Computed values

| Formula | Space group | Case | Functional | Remark | Result |
|---|---|---|---|---|---|
| gas-phase dissociation GeMe2(OMe) → GeMe2 + OCH3 | - | - | PBE0-D3(BJ)//ωB97X-D3(BJ) | not checked against measurements; a structure keeps a stray imaginary mode | bond dissociation energy (BDE) at 0 K 2.61 eV |
| F⁻-induced Si-O bond rupture with NH$_{4}$⁺ present in the Si(OSiH$_{3}$)$_{2}$F-OSiH$_{3}$ cluster model of SiO$_{2}$ in aqueous media | - | 3 additional explicit water molecules, 1 M preassociated etchant, associative pathway | ωB97M-V/SMD//B3LYP-D4 | this method missed its lab check | electronic energy of INT3 (adduct) relative to the separated reactants -34.8 kJ mol⁻¹; electronic energy of INT4 (adduct) relative to the separated reactants -34.2 kJ mol⁻¹; electronic energy of the fourth transition state (Si–O bond breaking) with respect to the isolated reactants -28.0 kJ mol⁻¹; ΔE$_{el}$(separated reactants → product complex) -60.4 kJ mol⁻¹ |
| non-crystalline In–Ga–Zn oxide with [In]:[Ga]:[Zn] = 1:3:6 | - | In atom (with a share of the trapped electrons; neighbours O at 2.07, 2.14 and 2.23 Å; nearest metal Zn at 2.59 Å; 2.91 Å from the defect) at interstitial H (charge -1; as a hydroxyl; nearest metals Zn at 2.4 Å, Zn at 2.7 Å, In at 2.7 Å, In at 2.7 Å and In at 2.8 Å) | r2SCAN ΔSCF | not checked against measurements; a learned potential made the glass; metals trap two of the electrons, and in HSE06 such forms are almost never as stable as charge +1; includes a lasting rearrangement of the glass; without the cell's charged background, about 0.2 eV higher per unit of positive charge | In 3d XPS binding energy shift vs. the mean over In atoms in the defect-free film -0.02 eV |
| transition state for protolytic elimination of HF from IrF$_{6}$ + HN(CH$_{3}$)$_{2}$ to form Ir(N(CH$_{3}$)$_{2}$)F$_{5}$ in the gas phase | - | reaction path with spin multiplicity 2 | ωB97X-D3(BJ) | spin-contaminated | imaginary frequency magnitude 250 cm^-1; net charge of the first reactant fragment from Hirshfeld population analysis -0.43 e; net spin population (α − β) on the first reactant moiety 1.88 |
| Ni | Fm-3m | F migration by the interstitial mechanism, ferromagnetic, under 1 bar of F2, as if the solution stayed dilute and no compound formed | r2SCAN + harmonic transition-state theory on rescaled RPBE geometries and vibrations | not checked against measurements; this functional tends to overestimate metals' moments | common logarithm of the permeability coefficient in atoms per metre per second at 100 °C -6.8; common logarithm of the permeability coefficient in atoms per metre per second at 400 °C 4.4; common logarithm of the permeability coefficient in atoms per metre per second at 800 °C 9.7 |
| Si–N bond cleavage in SiH$_{2}$(NH$_{2}$)–NHSiH$_{3}$ (cluster model of H-rich nitride or polysilazane) by H$_{3}$PO$_{4}$ in aqueous solution | - | 3 additional explicit water molecules, 1 M etchant, associative pathway, not the lowest path found | LC-ωPBE-D3(BJ)/SMD//B3LYP-D4 | this method missed its lab check; ωB97M-V's Si-N barriers are far below those from measured etch rates | Gibbs free energy barrier at 25 °C (largest rise from the reactants or any preceding minimum) 27.5 kJ mol⁻¹ |
| α-quartz silica | P3$_{2}$21, #154 | point defect As$_{\mathrm{O}}$ | G₀W₀@r2SCAN + r2SCAN relaxation energies | an unsure finite-size correction; the carriers may be the host's own; a charge may not be stable; the host's gap may be too narrow; not converged with the cell's size; not checked against measurements | E(4+/3+) - E$_{VBM}$ 0.77 eV |
| clean Ru(0001) | - | N atom (in C6H18HfN3; bonded to 2 C and Hf) of the adsorbed product of the step Hf(NMe2)4 → Hf(NMe2)3* + NMe2*, θ = 0.99 nm⁻² | r2SCAN+rVV10 | the product may have lower forms | shortest N–C bond length 1.44 Å; max. N-C bond distance 1.45 Å; length of the N–Hf bond 2.05 Å; height along the surface normal, measured from the adsorbate-free slab's topmost heavy atom 3.9 Å |
| gaseous IrCp(CO)(CNMe) | - | name: carbonyl(cyclopentadienyl)(methyl isocyanide)iridium | ωB97M-V//ωB97X-D3(BJ) | - | cation energy change on optimisation from the neutral molecule's geometry -0.31 eV |
| Ca$_{2}$LiGe$_{3}$ | Pnnm, #58 | at the r2SCAN equilibrium geometry, lattice constants ordered c < a < b | LAK | - | Sharvin conductance per unit area through the (111) plane 0.268 ×10¹⁵ S/m² |
| NO adsorbed on fluorinated monoclinic HfO$_{2}$(001) with 7.6 bridging F per nm² | - | adsorbed without dissociation, 0.95/nm² | r2SCAN+rVV10 | one of several forms of this termination; the surface is metastable, as it has a lower form | shortest bond length between an N atom of the adsorbate and an Hf atom of the surface 2.47 Å; largest change in nitrogen-oxygen bond length on adsorption -0.005 Å |
| Ba-substituted perovskite SrTiO$_{3}$ (3 Ba on Sr sites per 4 formula units) | - | lowest arrangement found, (001) film clamped to the lattice of SrRuO3, space group P4mm, pseudocubic axes a ≤ b | DFT (LDA) | not checked against measurements; for one orientation of the dopants; the cell is polar, so this may be a frozen ferroelectric's response; omits the quantum motion that keeps real SrTiO3 non-polar; includes local shifts around the defects | P$_{ion}$ (formal charges) 19.6 μC/cm2 |
| gas-phase dissociative electron attachment e⁻ + ZrF4(NCMe) → ZrF4⁻ + MeCN | - | NCMe: acetonitrile | ωB97M-V//ωB97X-D3(BJ) | not checked against measurements | thermochemical reaction threshold ΔE(0 K) 0.21 eV |
| gas-phase dissociative ionization e⁻ + BCl2(NMe3) → BCl(NMe3) + Cl⁺ + 2 e⁻ | - | - | ωB97M-V//ωB97X-D3(BJ) | not checked against measurements | thermochemical reaction threshold ΔE(0 K) 17.29 eV |
| clean Mo(110) | - | surface Mo atom (bonded to 10 Mo, and to Si of the adsorbate; level with the adsorbate-free surface's top heavy atom; one of 2 alike) beside reacted Si(nPr)Cl3 (split into C3H7Si (on Mo) and 3 × Cl (on Mo)), θ = 0.89 nm⁻² | RPBE ΔSCF on r2SCAN+rVV10 geometries | its lab check passed, but had no case like this; other products may be lower | Mo 3d5/2 core-level binding energy (CLBE, Fermi-level reference, aligned to one measured peak) 227.58 eV; ΔBE(Mo 3d5/2) vs. the substrate peak -0.32 eV |
| Sn$_{2}$Na$_{5}$ | R$\bar{3}$m, #166 | - | DFT-r2SCAN | - | a-axis length of the hexagonal cell 5.412 Å; c$_{hex}$ 22.235 Å |
| amorphous Al$_{2}$O$_{3}$ film surface with an areal OH density of 7.2/nm² | - | H2 adsorbed on a full inhibitor layer of (dimethylamino)trimethylsilane (bound by SiMe3(NMe2) + H* → SiC3H9* + C2H7N; 2.7 per nm²), 1.11 nm² supercell | r2SCAN+rVV10 | this method missed its lab check on layers' densities and losses; one patch of a glass that a learned potential made; the slab has a lower form | non-dissociative adsorption energy (negative if bound) -0.11 eV |
| a-InGaO (In:Ga = 1:1) | - | O atom (bonded to 2 In and 1 Ga; 2.80 Å from the defect) at an O vacancy (charge 0; the missing O was bonded to 3 Ga; nearest metals Ga at 1.5 Å, Ga at 1.7 Å, Ga at 2.5 Å, In at 3.0 Å and Ga at 3.3 Å) | DFT-r2SCAN | such values missed their lab check; a learned potential made the glass; the sign means little, as η is near 1 | ¹⁷O quadrupole coupling C_Q (eQV_zz/h) -4.02 MHz; η (EFG) 0.97 |
| antipolar orthorhombic (Pbca) ZrO2 with Y on 3.12% of the cation sites and Nb on 3.12% of the cation sites | - | stress-free, one quasi-random Zr30YNbO64 cell | DFT-PBEsol | not checked against measurements | energy relative to the polar orthorhombic Pca2_1 phase -11.4 meV per formula unit |
| gas-phase electron-impact dissociative ionization e + MoCl$_{4}$(NH$_{2}$) → MoCl$_{4}$⁺ + NH$_{2}$ + 2e | - | - | r2SCAN-D4//ωB97X-D3(BJ) | not checked against measurements | thermochemical reaction threshold ΔE(0 K) 10.82 eV |
| wurtzite AlN | P63mc | Cd on Al's site, net spin 2 μB at charge +1 and 1 μB at charge 0 | HISS | such values missed their lab check | vertical transition energy for radiative electron capture, initial charge state +1 5.24 eV; E$_{opt}$ (vertical), electron photoionization to the conduction band from charge 0 6.55 eV; vertical optical emission energy, defect to valence band, charge 0 before capture 0.06 eV; Franck-Condon photoionization energy for hole release from charge +1 1.38 eV |
| H$_{2}$S/H(1 ML, fcc)/Co(0001) | - | adsorbed without dissociation, 1.19/nm² | rev-vdW-DF2 | not checked against measurements | energy of adsorption, negative when adsorption is favorable -0.17 eV |
| gas-to-solid reaction forming one MoSi$_{2}$(s) from Mo(C$_{6}$H$_{6}$)$_{2}$(g) and 2 SiH$_{3}$N(CH$_{3}$)$_{2}$(g), with 2 C$_{6}$H$_{6}$(g), 2 CH$_{3}$NCH$_{2}$(g) and 4 H$_{2}$(g) as by-products | - | - | ωB97M(2) with measured sublimation enthalpies and rev-vdW-DF2's formation energy of the solid | the same calculation in ωB97M-V missed its lab check | heat of reaction at 298 K (ΔH) -0.24 eV |
| B- and P-doped silica glass with B:P:Si = 3:2:14 (simulated as Si$_{28}$B$_{6}$P$_{4}$O$_{75}$) | - | reaction Si-O + HF → Si-F + H-O of one molecule with one Si-O bond, product state for one 1.6 Å Si–O bond chosen for a low-energy transition state, attacked Si bonded to 4 O, leaving O bonded to 2 Si with a bond angle of 138° | r2SCAN+rVV10 | the glass is a bond-switching model | Si···O separation of the attacked centre and the leaving atom 2.53 Å; distance between the attacked Si and the F of the molecule 1.59 Å; distance d(F–H) between the molecule's F and the H being transferred 2.26 Å; distance between the leaving O and the transferred H 0.99 Å |